Computed values

TASK on r2SCAN geometries gives zirconium-doped Zn₂SnO₄ (P₄₁₂₂) (Zr on 6.25% of Sn sites, 7.7 × 10²⁰ Zr atoms per cm³) (periodic dopants in the neutral charge state, lattice vectors of the r2SCAN-relaxed undoped host, spin-orbit effects omitted) (remark: not checked against measurements) a number of free carriers per dopant in the host's bands of 0.00.

r2SCAN on r2SCAN+rVV10 geometries predicts that 2H-MoSe2 (P63/mmc) with O on 6.25% of the Se sites (2.0×10²¹ cm⁻³) (bulk layered crystal, periodic array of neutral dopants, at the undoped r2SCAN+rVV10 lattice, no spin-orbit coupling) (remark: not checked against measurements) has a number of free carriers per dopant in the host's bands of 0.00.

HSE06 on r2SCAN+rVV10 geometries gives 2H-MoTe2 (P63/mmc) with S on 6.25% of the Te sites (1.6×10²¹ cm⁻³) (bulk layered crystal, periodic array of neutral dopants, at the undoped r2SCAN+rVV10 lattice, no spin-orbit coupling) (remark: not checked against measurements) a number of free carriers per dopant in the host's bands of 0.00, a theoretical band gap of the undoped host of 1.181 eV and a theoretical gap between the doped cell's filled and empty bands (at the sampled k-points) of 1.020 eV.

LAK on r2SCAN geometries predicts that InP (F-43m) with Tl on 6.25% of the In sites (1.2×10²¹ cm⁻³) (periodic array of neutral dopants, at the undoped r2SCAN+rVV10 lattice, no spin-orbit coupling) (remark: not checked against measurements) has a number of free carriers per dopant in the host's bands of 0.00.